Calculated properties

At the DD-r2SCAN level, the vacancy-Mg pair (V_O–Mg_Hf) in baddeleyite-type HfO₂ (O site with Hf coordination number 3 and average bond distance 2.08 Å, supercell moment 0 μB for charge 0, 1 μB for charge -1, metastable atomic arrangement for charge 0) (remark: such values missed their lab check) shows a ΔE_rel at q = 0, initial geometry q = -1 of 1.26 eV, a mean number of phonons emitted (Huang–Rhys factor) on relaxing in charge state 0 from the charge -1 geometry of 39, an effective harmonic phonon energy of the q = 0 potential energy curve in the 0/-1 configuration coordinate diagram of 27 meV, a ΔE_rel at q = -1, initial geometry q = 0 of 1.21 eV, a mean number of phonons emitted (Huang–Rhys factor) on relaxing in charge state -1 from the charge 0 geometry of 37 and an effective harmonic phonon energy of the q = -1 potential energy curve in the 0/-1 configuration coordinate diagram of 27 meV.

According to HISS, the vacancy-vacancy pair (V_C–V_C) in cubic diamond (C) (total magnetic moment 1 μB for q = +1 and 2 μB for q = 0) (remark: the spin is unsure; such values missed their lab check) has a ΔE_rel at q = +1, initial geometry q = 0 of 0.10 eV, a mean number of phonons emitted (Huang–Rhys factor) on relaxing in charge state +1 from the charge 0 geometry of 1.3, an effective harmonic phonon energy of the q = +1 potential energy curve in the +1/0 configuration coordinate diagram of 80 meV, a ΔE_rel at q = 0, initial geometry q = +1 of 0.12 eV, a mean number of phonons emitted (Huang–Rhys factor) on relaxing in charge state 0 from the charge +1 geometry of 1.3 and an effective harmonic phonon energy of the q = 0 potential energy curve in the +1/0 configuration coordinate diagram of 86 meV.

At the r²SCAN level, C on O's site in alpha-Al2O3 [R-3c] (net spin 1 μB at charge -1 and 0 μB at charge -2, in a metastable form at charge -1) (remark: such values missed their lab check) shows a ΔE_rel at q = -1, initial geometry q = -2 of 1.36 eV, a mean number of phonons emitted (Huang–Rhys factor) on relaxing in charge state -1 from the charge -2 geometry of 20, an effective harmonic phonon energy of the q = -1 potential energy curve in the -1/-2 configuration coordinate diagram of 59 meV, a ΔE_rel at q = -2, initial geometry q = -1 of 1.40 eV, a mean number of phonons emitted (Huang–Rhys factor) on relaxing in charge state -2 from the charge -1 geometry of 20 and an effective harmonic phonon energy of the q = -2 potential energy curve in the -1/-2 configuration coordinate diagram of 60 meV.

According to HSE06, a substitutional Au impurity at the Mg site in periclase (MgO) (total magnetic moment 1 μB for q = +2 and 2 μB for q = +1) (remark: the spin is unsure; such values missed their lab check) has a ΔE_rel at q = +2, initial geometry q = +1 of 1.42 eV, a mean number of phonons emitted (Huang–Rhys factor) on relaxing in charge state +2 from the charge +1 geometry of 20, an effective harmonic phonon energy of the q = +2 potential energy curve in the +2/+1 configuration coordinate diagram of 65 meV, a ΔE_rel at q = +1, initial geometry q = +2 of 1.61 eV, a mean number of phonons emitted (Huang–Rhys factor) on relaxing in charge state +1 from the charge +2 geometry of 24 and an effective harmonic phonon energy of the q = +1 potential energy curve in the +2/+1 configuration coordinate diagram of 62 meV.

According to HSE06, Hg on Ge's site in rutile GeO2 [P42/mnm] (net spin 2 μB at charge 0 and 1 μB at charge -1) (remark: such values missed their lab check) has a ΔE_rel at q = 0, initial geometry q = -1 of 0.81 eV, a mean number of phonons emitted (Huang–Rhys factor) on relaxing in charge state 0 from the charge -1 geometry of 11, an effective harmonic phonon energy of the q = 0 potential energy curve in the 0/-1 configuration coordinate diagram of 62 meV, a ΔE_rel at q = -1, initial geometry q = 0 of 0.86 eV, a mean number of phonons emitted (Huang–Rhys factor) on relaxing in charge state -1 from the charge 0 geometry of 12 and an effective harmonic phonon energy of the q = -1 potential energy curve in the 0/-1 configuration coordinate diagram of 66 meV.

At the HISS level, Hf on Al's site in wurtzite AlN [P63mc] (net spin 1 μB at charge 0 and 2 μB at charge -1) (remark: the spin is unsure; such values missed their lab check) shows a ΔE_rel at q = 0, initial geometry q = -1 of 0.98 eV, a mean number of phonons emitted (Huang–Rhys factor) on relaxing in charge state 0 from the charge -1 geometry of 25, an effective harmonic phonon energy of the q = 0 potential energy curve in the 0/-1 configuration coordinate diagram of 34 meV, a ΔE_rel at q = -1, initial geometry q = 0 of 0.85 eV, a mean number of phonons emitted (Huang–Rhys factor) on relaxing in charge state -1 from the charge 0 geometry of 21 and an effective harmonic phonon energy of the q = -1 potential energy curve in the 0/-1 configuration coordinate diagram of 34 meV.

At the HSE06 level, C on O's site in hexagonal La2O3 [P-3m1] (net spin 1 μB at charge +1 and 2 μB at charge 0, in a metastable form at charge 0) (remark: one charge is never the lowest (negative U); from an extrapolated curve; such values missed their lab check) shows a ΔE_rel at q = 0, initial geometry q = +1 of 1.10 eV and a mean number of phonons emitted (Huang–Rhys factor) on relaxing in charge state 0 from the charge +1 geometry of 46.

According to HSE06, the P-Mg pair (P_C–Mg_Si) in 4H-SiC [#186] (on the quasi-cubic site of C and the quasi-cubic site of Si, net spin 1 μB at charge 0 and 0 μB at charge -1) (remark: such values missed their lab check) has a ΔE_rel at q = 0, initial geometry q = -1 of 0.35 eV, a mean number of phonons emitted (Huang–Rhys factor) on relaxing in charge state 0 from the charge -1 geometry of 5.6, an effective harmonic phonon energy of the q = 0 potential energy curve in the 0/-1 configuration coordinate diagram of 55 meV, a ΔE_rel at q = -1, initial geometry q = 0 of 0.41 eV, a mean number of phonons emitted (Huang–Rhys factor) on relaxing in charge state -1 from the charge 0 geometry of 6.1 and an effective harmonic phonon energy of the q = -1 potential energy curve in the 0/-1 configuration coordinate diagram of 60 meV.